First-principles data

According to DFT (r2SCAN), a Zn atom (bonded to 4 O; to 5 O without the defect; 3.18 Å from the defect) at an O vacancy holding two H (charge +2; as one H on metal and a hydroxyl; the missing O was bonded to 2 In and 1 Zn; nearest metals In at 1.9 Å, Zn at 2.3 Å, In at 2.6 Å, Ga at 2.9 Å and Ga at 3.3 Å) in amorphous InGaZnO_x (In/Ga/Zn molar ratio 3/2/1) (remark: such values missed their lab check; a learned potential made the glass) has a ⁶⁷Zn quadrupolar coupling constant C_Q of 12.4 MHz and an asymmetry ηQ of the quadrupole coupling tensor of 0.81.
At the HSE06 ΔSCF on r²SCAN+rVV10 geometries level, a surface O atom (bonded to Ga and In, and to Al of the adsorbate; 1.2 Å below the adsorbate-free surface's top heavy atom) beside the adsorbed product of the step O-AlMe2* + H2O → O-AlMe(OH)* + CH4 (earlier: AlMe3 monomer binds at O-H and loses Me as CH4) on OH-terminated amorphous InGaZnO4 (6.9 OH nm⁻²) (θ = 0.86 nm⁻²) (remark: its lab check passed, but had no case like this; one small patch, and a learned potential made the glass; the surface is metastable, as it has a lower form; the product may have lower forms) shows an O 1s core-electron binding energy (CEBE) from the adsorbate-free substrate's vacuum level on a scale anchored to one measured line of 535.39 eV and an EB(O 1s) − EB(substrate O 1s) of 0.85 eV.
At the rev-vdW-DF2 level, H2 on Cp-precovered Rh(211) (2.2 Cp/nm²) (supercell area of 1.78 nm²) (remark: this method missed its lab check on clean surfaces; the layer rearranges into a higher form than its reference, and a lower one may exist; it may split as it lands; the clean surface's cell may differ in width) shows an adsorption energy difference from the bare surface (positive if weaker) of 0.40 eV.
According to r²SCAN+rVV10, the reaction O-H* + GaMe3 → O-GaMe2* + CH4 (first ligand exchange) on hydroxylated monoclinic ZrO2(-111), with 2.3 terminal OH, 2.3 bridging OH and 2.3 H2O per nm² (1.33 nm² supercell) (remark: other bonds change too) has a zero-point energy correction to the activation energy from the adsorbed state of -0.10 eV and a zero-point correction to E_ads before reaction of 0.05 eV.